DFT results

[DFT-HSE06] rutile O2Ti (P42/mnm, #136), Zn(Ti) center, charge -1, spin 1/2, about Cs symmetry (remark: this charge is never the stable one): total spin population on the O atoms = 1.05 electrons, total spin population on the Ti atoms = -0.06 electrons, total spin population on the Zn atoms = 0.00 electrons
[DD-PBE0 on HSE06 geometries] wurtzite OZn, Ru(Zn) center, charge 0, spin 2, about Cs symmetry: total spin population on the O atoms = 0.67 electrons, total spin population on the Ru atoms = 3.26 electrons, total spin population on the Zn atoms = 0.08 electrons
[DFT-HSE06] monoclinic O2Zr (P21/c, #14), Pd(Zr) center, charge +2, spin 1, about C1 symmetry (remark: a lower, rearranged state exists): total spin population on the O atoms = 2.00 electrons, total spin population on the Pd atoms = 0.06 electrons, total spin population on the Zr atoms = -0.06 electrons
[DFT-HSE06] antiferrodistortive O3SrTi, Os(Ti) center, charge +1, spin 3/2, about C1 symmetry (remark: some of the distortion may be the host's own): total spin population on the O atoms = 0.98 electrons, total spin population on the Os atoms = 1.94 electrons, total spin population on the Sr atoms = 0.01 electrons, total spin population on the Ti atoms = 0.07 electrons
[PBEsol on HSE06 geometries] cubic O3Y2 (Ia-3, #206), Sb(Y) center, charge -3, spin 1/2, on the Y site with 6 O at a mean 2.28 Å, about C2 symmetry (remark: this charge is never the stable one): total spin population on the O atoms = 0.40 electrons, total spin population on the Sb atoms = 0.47 electrons, total spin population on the Y atoms = 0.13 electrons